DFT results

In2GaAl3As6 (space group P3m1), Ge substituting for In (site 2 of 2), 1 in 8; r2SCAN; lattice constant a: 4.108 Å; lattice constant c: 20.17 Å; mean distance from the doped site to its 4 nearest neighbours: 2.516 Å; change in volume per atom: -0.288 %
Mn2Sb2O7 (space group Fd-3m), F substituting for O (4-fold site), 1 in 28; PBEsol (remark: not the ground state); substitution energy: -1.31 eV
Nb2Cr3Si (space group P63/mmc), neutral Nb vacancy, 36-atom cell; r2SCAN; mean outward shift of the defect site's first shell of neighbours: -0.016 Å; largest shift of a host atom: 0.097 Å
BeZn2Se2Te (space group P3m1), (11-20) surface, 9.9 Å film; HSE12s; calculated band gap: 2.95 eV
HfSe3 (space group P21/m), silver replacing selenium (Ag_Se) (site 2 of 3), 1 out of 24; r²SCAN+rVV10; lattice constant a: 5.294 Å; lattice constant b: 3.727 Å; lattice constant c: 9.482 Å; mean distance from the doped site to its nearest neighbour: 2.546 Å; change in volume per atom: -1.508 %
Hf3WC4 (space group C2/m), (010) facet, 6.4 Å thick film; PBEsol; surface energy: 3.44 J/m2
TaMnB4 (space group P6/mmm), cobalt replacing manganese (Co_Mn), 1 out of 8; r2SCAN (remark: doubtful); density of states within about 0.4 eV of the Fermi level: 0.247 states/eV per atom; spin polarisation near the Fermi level: 7.59 %; net spin moment of the cell: 3.565 μB; largest spin moment on one atom: 2.595 μB
NbPtGe (space group P21/m); HSE06; density of states within about 0.4 eV of the Fermi level: 0.362 states/eV per atom
Pd7In, (100) slab, thickness ≈ 8 Å; HISS; calculated band gap: 0.00 eV
Fe3Pt (space group I4/mmm), (100) facet, 7.3 Å thick film; PBEsol; work function: 4.73 eV
ScAuAl (space group P-62c), neutral Al-on-Sc antisite, 36-atom cell, from the pure elements; PBEsol; defect formation energy: 1.35 eV
Ba4Rh2AuZn (space group P-6m2), (11-20) facet, 6.8 Å thick film; PBEsol; work function: 2.69 eV
La6NiSn2 (space group Fm-3m); PET-OMat-S (machine-learned potential); longitudinal speed of sound in a polycrystal: 2.939 km/s; transverse speed of sound in a polycrystal: 1.555 km/s; elastic Debye temperature: 164.1 K
Sr2IrPt3Ge4 (space group C222), barium replacing strontium (Ba_Sr), 1 out of 6; HSE06; density of states within about 0.4 eV of the Fermi level: 0.337 states/eV per atom
NpO2 (space group Fm-3m), (110) facet, 5.6 Å thick film; PBEsol; mean distance to the nearest neighbour: 2.241 Å; distance between the film's outermost nuclei: 3.662 Å; shortest distance between two atoms: 2.194 Å
Ca3ZnAl3Sn2 (space group P-62m), (10-10) facet, 12.6 Å thick film; r²SCAN+SOC; work function: 3.08 eV
Cd3PbS4 (space group Pm-3m); HSE06 (remark: doubtful: it includes the strain energy of another functional's geometry); energy of mixing from PbS and CdS in the Fm-3m structure: 61.84 meV/atom
ScAgP2Se6 (space group P-31c), 2D slab, N = 4 layers; HSE06+D3 (remark: doubtful: the cell may not be fully relaxed); height between the outermost atoms: 23.85 Å; mean spacing of the layers: 6.779 Å
Pd2GeO6 (space group C2/m), sheet, 3 layers; HSEsol; ionization energy: 9.30 eV
MnNiN2 (space group I-42d), (110) facet, 9.0 Å thick film; r2SCAN; work function: 5.02 eV
SrIn2SnO6, (11-20) slab, approximately 11 Å thick, indexed in the ordered unit cell, with Se on the outermost O sites; PBEsol; ionization energy: 6.26 eV
YScC3N6 (space group Cm); r2SCAN; volume: 11.9 Å³/atom
MgZn2O3 (space group P-3m1), (11-20) surface, 6.0 Å film; HISS; electron affinity: 3.30 eV
Sc2IrAl (space group P4/mmm), neutral vacant scandium site (Va_Sc), 32-atom supercell; vdW-DF2; density of states within about 0.4 eV of the Fermi level: 0.532 states/eV per atom
TlAlPo2 (space group I4/mcm), (100) surface, 8.6 Å film; sX-LDA; electron affinity: 4.69 eV
MnSi2, (001) slab, thickness ≈ 15 Å, Sn substituted for the outermost Si; r2SCAN (remark: doubtful); work function: 4.81 eV
La2AgSi2 (space group P4/mbm), neutral boron in an interstitial position (B_i), 30-atom supercell, elemental reference states; BEEF-vdW (remark: doubtful: it includes the strain energy of another functional's geometry); defect formation energy: 0.89 eV
Y5NiSe4 (space group I4/m); MACE-MPA-0 (machine-learned potential); lowest optical phonon at the zone centre (negative if imaginary): 71.51 cm⁻¹
Al3GaS6 (space group Cm); r2SCAN; mean electron mass: 0.50 m_e
Mn3Pt2Ni5 (space group Pmmm); r2SCAN; lattice constant a: 2.767 Å; lattice constant b: 3.305 Å; lattice constant c: 13.81 Å; density: 11.16 g/cm³; mean distance to the nearest neighbour: 2.547 Å; shortest distance between two atoms: 2.514 Å
MgGa2GeN4 (space group Pmm2); TASK; median energy of the optical transitions: 9.077 eV
RhCu (space group I41/amd), (110) facet, 11.7 Å thick film; HSE12; work function: 4.59 eV